RPBE//r²SCAN+rVV10 run on wurtzite ZnO(10-10) slab with 1.5 hydrogen atoms adsorbed per square nanometer of its initially bare face, reaction 1/2 H2(g) → H(surface), 1.34 nm² cell (remark: not checked against measurements) finished: average reaction energy from zero to this coverage = -0.20 eV
one-shot HSE06 on r²SCAN+rVV10 orbitals and geometries run on a free-standing (011) film of 12 cation layers cut from polar orthorhombic (Pca21) Hf0.5Zr0.5O2, polar axis c, Hf and Zr in alternate planes, bare, faces named by its polarization as cut (remark: not checked against measurements; the film left that phase as it relaxed, and what it became depends on the search; the k-mesh can miss a band edge) finished: IP of the P+ surface = 6.91 eV, IP (P⁻ surface) = 6.91 eV, electron affinity E_vac − E_C on the side with positive bound polarization charge = 1.56 eV, E_vac − E_CBM at the negative polar face = 1.56 eV, calculated band gap (counting any surface states) = 5.35 eV